Simulation summary

We ran r²SCAN molecular dynamics on the recoil ejection of Al from the surface of aluminum (111) (clean starting surface, added oxygen coverage 3.6 nm⁻²) (single MD trajectory, 6.779 eV outward normal recoil of Al (6 Al-Al, 2 Al-O surface bonds, depth 0.61 Å below the top atom), cell area 0.83 nm², 0 K) and found that its kinetic energy of the aluminum atom's motion normal to the surface at 7.82 fs into the trajectory is 6.41 eV, its kinetic energy of the aluminum atom's motion normal to the surface at 15.87 fs into the trajectory is 6.01 eV, its kinetic energy of the aluminum atom's motion normal to the surface at 22.83 fs into the trajectory is 5.39 eV, its kinetic energy of the aluminum atom's motion normal to the surface at 31.91 fs into the trajectory is 4.30 eV, its kinetic energy of the aluminum atom's motion normal to the surface at 42.25 fs into the trajectory is 3.17 eV and its kinetic energy of the aluminum atom's motion normal to the surface at 52.24 fs into the trajectory is 2.33 eV.